r2SCAN run on orthorhombic MgPd3 (Pmmn), under an applied pressure of 6 GPa finished: DOS within ~0.2 eV of E_F = 0.652 states/eV per atom
TPSS run on trigonal RuTi2O6 (P312), biaxial ε_∥ = +1.5%, (0001) plane finished: DOS within ~0.2 eV of E_F = 0.329 states/eV per atom, spin polarization around the Fermi energy = -91.04 %, largest single-site spin moment (m_max) = 1.302 Bohr magnetons
MS2 run on tetragonal SrPd2SnP (I4mm), biaxial ε_∥ = -1.2%, (001) plane finished: DOS within ~0.2 eV of E_F = 0.462 states/eV per atom
r2SCAN run on MnFeSi2 (P4/mmm) finished: DOS within ~0.2 eV of E_F = 0.749 states/eV per atom, mean magnitude of the group velocity on the Fermi surface = 3.375 10⁵ m/s, Hill shear modulus = 135.9 GPa, Hill-averaged Young's modulus = 348.2 GPa, c11 = 443.7 GPa, c12 = 169.8 GPa
HSE06 run on δ-tungsten mononitride (P-6m2), ε_[0001] = +4.5%, uniaxial finished: DOS within ~0.2 eV of E_F = 0.463 states/eV per atom, mean magnitude of the group velocity on the Fermi surface = 8.033 10⁵ m/s, strain energy = 34.23 meV per atom, tension-positive uniaxial stress = 26.16 GPa
HISS run on monoclinic YScNb3C4 (Cm), biaxial ε_∥ = -1.2%, (001) plane finished: DOS within ~0.2 eV of E_F = 0.228 states/eV per atom
AM05 run on tetragonal Zr2Ti2IrCu (P4/mmm) finished: DOS within ~0.2 eV of E_F = 0.602 states/eV per atom
PBEsol run on hexagonal indium arsenide (P6_3/mmc) finished: DOS within ~0.2 eV of E_F = 0.387 states/eV per atom, mean magnitude of the group velocity on the Fermi surface = 7.624 10⁵ m/s
PBEsol run on MnFeGe2 (P4/mmm) finished: DOS within ~0.2 eV of E_F = 0.776 states/eV per atom, mean magnitude of the group velocity on the Fermi surface = 2.960 10⁵ m/s, spin polarization around the Fermi energy = -47.40 %, Hill shear modulus = 51.44 GPa, Hill-averaged Young's modulus = 141.5 GPa, c11 = 243.0 GPa
HSE06 run on cubic Ta2MoOs (Fm-3m), biaxial ε_∥ = +1.5%, (111) plane finished: DOS within ~0.2 eV of E_F = 0.150 states/eV per atom
r2SCAN run on tetragonal La2Ni3ZnSb4 (P-4m2), ε_[110] = +1%, uniaxial (remark: doubtful: the average over energy may be far from the value at the Fermi level itself, and can even change the other way) finished: DOS within ~0.2 eV of E_F = 0.369 states/eV per atom
PBEsol run on hexagonal Fe2Pd7 (P-62m) finished: DOS within ~0.2 eV of E_F = 0.725 states/eV per atom, spin polarization around the Fermi energy = -41.19 %, largest single-site spin moment (m_max) = 3.154 Bohr magnetons
PBEsol run on orthorhombic Lu2AlSi2 (Immm) finished: DOS within ~0.2 eV of E_F = 0.446 states/eV per atom
SCAN run on trigonal NiCuAl4 (P3m1) finished: DOS within ~0.2 eV of E_F = 0.317 states/eV per atom
HSE06 run on tetragonal Co4Ag3 (I4/mmm) finished: DOS within ~0.2 eV of E_F = 0.245 states/eV per atom, spin polarization around the Fermi energy = -16.04 %, largest single-site spin moment (m_max) = 2.111 Bohr magnetons
PBEsol run on orthorhombic Co3Pt2PdNi2 (Pmmm) finished: DOS within ~0.2 eV of E_F = 1.211 states/eV per atom, spin polarization around the Fermi energy = -66.55 %, largest single-site spin moment (m_max) = 1.843 Bohr magnetons, magneto-crystalline anisotropy energy per atom (positive values indicate an easy axis) = -0.236 meV per atom, uniaxial magnetocrystalline anisotropy constant K_u (positive for easy axis) = -3.085 MJ/m³, orbital moment m_orb of the most strongly magnetic element = 0.072 Bohr magnetons